| formula | space group | experiment | method | result |
|---|---|---|---|---|
| Cr4Ti5GeO18 | P-1 | - | r²SCAN+U | calculated density 4.71 g/cm3; ΔE vs. competing phases 20 meV atom⁻¹ |
| NaPd₂Se₃ | P3̄m1 | - | r²SCAN+rVV10 | calculated density 5.95 g/cm3; ΔE vs. competing phases 7 meV atom⁻¹; atomisation energy per atom 3.60 eV atom⁻¹ |
| BiVO₃ | P2₁/c | - | r²SCAN+U | calculated density 8.51 g/cm3; ΔE vs. competing phases 57 meV atom⁻¹ |
| Co2AlGe2 | P-3m1 | - | r²SCAN+rVV10 | calculated density 7.34 g/cm3; atomisation energy per atom 4.56 eV atom⁻¹; total density of states (TDOS) at E_F 0.35 per eV per atom |
| Ta₉W | P4/mmm | - | r²SCAN | calculated density 16.91 g/cm3; ΔE vs. competing phases 13 meV atom⁻¹; atomisation energy per atom 7.98 eV atom⁻¹; total density of states (TDOS) at E_F 1.16 per eV per atom |
| KMgSbTe | P4/nmm | - | r²SCAN | calculated density 3.84 g/cm3; ΔE vs. competing phases 276 meV atom⁻¹; atomisation energy per atom 2.46 eV atom⁻¹; total density of states (TDOS) at E_F 0.44 per eV per atom |
| Po₃Se₄ | P2/c | - | r²SCAN+rVV10 | calculated density 7.58 g/cm3; atomisation energy per atom 2.57 eV atom⁻¹; total density of states (TDOS) at E_F 0.418 per eV per atom |
| Be₉Si₃N₁₀ | Pm | - | r²SCAN+rVV10 | calculated density 3.03 g/cm3; ΔE vs. competing phases 35 meV atom⁻¹; atomisation energy per atom 5.75 eV atom⁻¹ |
| MgZn3Se4 | I-42m | - | r²SCAN+rVV10 | calculated density 4.77 g/cm3; ΔE vs. competing phases 16 meV atom⁻¹; atomisation energy per atom 3.17 eV atom⁻¹ |
| Mg₃B₂O₂ | R3̄m | - | rev-vdW-DF2 | calculated density 3.13 g/cm3; ΔE vs. competing phases 58 meV atom⁻¹; total density of states (TDOS) at E_F 0.11 per eV per atom |
| NaSbTe2 | R-3m | NaSbTe2 (cubic, Fm-3m): density = 5.24 g/cm³ (calculated from lattice parameters; quenched, metastable) | r²SCAN+rVV10 | calculated density 5.36 g/cm3; ΔE vs. competing phases -30 meV atom⁻¹; atomisation energy per atom 2.77 eV atom⁻¹ |
| TlLaSiO₄ | P2₁2₁2₁ | - | r²SCAN | calculated density 7.13 g/cm3; ΔE vs. competing phases 17 meV atom⁻¹; atomisation energy per atom 6.03 eV atom⁻¹ |